Simulation summary

1. extra Ga atom in amorphous fluorosilicate glass (SiOF) with 7% F, charge state 0, averaged over the lowest-energy site in each cell: r2SCAN+rVV10 on r2SCAN geometries (remark: not checked against measurements; the glass is a bond-switching model) E_sol (ref. bulk Ga) 2.49 eV, solution energy (atomic Ga reference) -0.54 eV
2. amorphous SiO2 with one added Co atom, charge state 0, averaged over the lowest-energy site in each cell: r2SCAN+rVV10 on r2SCAN geometries (remark: not checked against measurements; a learned potential made the glass) E_sol (ref. bulk Co) 3.25 eV, solution energy (atomic Co reference) -1.64 eV
3. methylated silica glass (SiCOH) with equal numbers of methyl groups and Si atoms (simulation cell Si22C22O33H66), one Ne atom, energetically preferred site in one glass model, centered 2.65 Å from the nearest atom of the unperturbed network, closest approach Ne–H at 2.66 Å: r2SCAN on r2SCAN+rVV10 geometries (remark: not checked against measurements; the glass is a bond-switching model) E_sol (vs. free gas, < 0 if bound) -0.06 eV
4. Pd2Si (P-62m, No. 189), N at a vacancy trap on the Si sublattice, the lowest of the inequivalent Si sites, N next to 1 Si and 3 Pd, host Si displaced off the lattice sites, including the vacancy's formation, N taken from NH3 with release of H2, removed Si referred to the pure element: PBEsol on rescaled r2SCAN geometries (remark: not checked against measurements; the whole cell distorts, so it may depend much on the cell's size) solution energy without ZPE correction 5.49 eV, heat of solution with the ZPE correction calculated in r2SCAN 5.05 eV
5. porous OSG (SiCOH) network of composition Si27C18O45H54 with three Si atoms for every two methyl groups, one CO molecule, energetically preferred site in one glass model, centered 3.28 Å from the nearest atom of the unperturbed network, closest approach C–H at 3.03 Å: rev-vdW-DF2 on r2SCAN+rVV10 geometries (remark: not checked against measurements; the glass is a bond-switching model) E_sol (vs. free gas, < 0 if bound) -0.23 eV
6. Zr (P63/mmc, No. 194), O at a vacancy trap site, oxygen uptake from gaseous O2 at a site bordered by 5 Zr, counting the cost of creating the vacancy: RPBE on rescaled r2SCAN geometries (remark: not checked against measurements; a site further from the vacancy may bind it more) solution energy without ZPE correction -3.08 eV, heat of solution with the ZPE correction calculated in r2SCAN -3.06 eV
7. AlNi (Pm-3m, No. 221), Au replacing Ni, chemical-potential range limited by precipitation of the pure elements or by vacancies forming spontaneously, without other compounds as competing phases: optB86b-vdW on r2SCAN geometries (remark: not checked against measurements) Au impurity formation energy in the Ni-rich limit, referenced to bulk Au 1.08 eV, Au impurity formation energy in the Al-rich limit, referenced to bulk Au 0.02 eV
8. Mo2N (I41/amd), Ru on N's site, rich limits set by the pure elements or spontaneous vacancies, ignoring other compounds: r2SCAN meta-GGA (remark: not checked against measurements; the host's order may not be its lowest; the perfect host can distort, which makes this less sure) Ru impurity formation energy in the Mo-rich limit, referenced to bulk Ru 5.86 eV, Ru impurity formation energy in the N-rich limit, referenced to bulk Ru 5.90 eV
9. interstitial Ir solute atom in hydrogen-containing amorphous silicon nitride (SiN:H, 20% H), q = +1, midgap Fermi level, mean over the most stable site in each supercell: r2SCAN+rVV10 on r2SCAN geometries (remark: not checked against measurements; the glass is a bond-switching model; the glass settled further in some cells) E_sol (ref. bulk Ir) 1.99 eV, solution energy (atomic Ir reference) -5.59 eV
10. AlRu (Pm-3m, No. 221), O interstitial defect, energetically preferred site, O with 2 Al and 4 Ru neighbors, H2O as the O source, H2 released: PBEsol on rescaled r2SCAN geometries (remark: not checked against measurements) solution energy without ZPE correction 1.86 eV, heat of solution with the ZPE correction calculated in r2SCAN 1.65 eV
11. amorphous TiN with one added V atom, optimized from starting points in the largest free-volume pockets, avg. over sites: PBEsol on r2SCAN geometries (remark: not checked against measurements; a learned potential made the glass) E_sol (ref. bulk V) -0.64 eV
12. NiSi (Pnma), Ga on Si's site: PBEsol on r2SCAN geometries (remark: not checked against measurements) dissolution energy of Ga with elemental bulk Ga and Si as reference states 0.33 eV
13. amorphous SiOCN with 11% H (modelled as Si40O40N18C10H14), one HCl molecule, at one cell's lowest site, centred 2.79 Å from the nearest atom of the undisturbed glass, closest contact H to O 1.88 Å: PBE0-D3(BJ) on r2SCAN+rVV10 geometries (remark: not checked against measurements; the glass is a bond-switching model; for the intact gas, which may also react with the glass) E_sol (vs. free gas, < 0 if bound) -0.57 eV
14. an extra Rh atom in amorphous SiO2, charge 0, mean over cells' lowest sites: HSE06 on r2SCAN geometries (remark: not checked against measurements; a learned potential made the glass) solution energy (atomic Rh reference) -1.01 eV
15. Ru (P63/mmc, No. 194), B interstitial defect, minimum-energy position, CN = 6 (B–Ru), via dissociation of B2H6 into dissolved B and free H2: PBEsol on rescaled r2SCAN geometries (remark: the same calculation in r2SCAN missed its lab check on heats of solution) solution energy without ZPE correction 1.08 eV, heat of solution with the ZPE correction calculated in r2SCAN 0.78 eV
16. interstitial Ga solute atom in hydrogen-containing amorphous silicon nitride (SiN:H, 20% H), q = +3, midgap Fermi level, mean over the most stable site in each supercell: HSE06 on r2SCAN geometries (remark: not checked against measurements; the glass is a bond-switching model; the glass settled further in some cells; the guest binds to a flaw of the glass in some cells) solution energy (atomic Ga reference) 1.70 eV